compound; functional; remark; result
cubic TaN(100) contact to orthorhombic perovskite BaTiO3(100); r2SCAN+rVV10 with HSE06 band edges; this method failed a lab check: a barrier's change between two metals on one substrate; "electron barrier 0.134 eV; hole barrier 3.38 eV"
GaAs(110)/CaZrO3(010) interface, fit 4; r2SCAN+rVV10; -; "work of separation 0.966 J/m²; shortest distance across 1.98 Å; interface dipole 1.61 eV"
Ag(110)/ZnSe(110) interface; r2SCAN+rVV10; this method failed a lab check: work of separation; work of separation 0.826 J/m²
YMg(100)/MgIn2S4(100) interface; r2SCAN+rVV10; this method failed a lab check: work of separation; work of separation 3.54 J/m²
TaRu(110)/Si2N2O(010) interface; r2SCAN+rVV10; -; "shortest distance across 1.95 Å; interface dipole -0.727 eV"
Al(100)/1L WSi2N4 contact; r2SCAN+rVV10; -; "unrelaxed work of separation 0.292 J/m²; spacing 3.65 Å; work function of the contact 4.37 eV; change of vacuum level on adding the sheet -0.263 eV"
SnS2(0001)/CdZnTe2(112) [zincblende (110)] interface; r2SCAN+rVV10; -; "work of separation 0.180 J/m²; shortest distance across 3.49 Å; interface dipole 0.0503 eV"
amorphous SiO2/HfO2 with an oxide layer of 75% Ti and 25% B; DFT-r2SCAN; a learned potential made the glass; "threshold shift -0.142 V; added thickness 2.40 Å; energy per cation from its crystalline oxide 0.151 eV"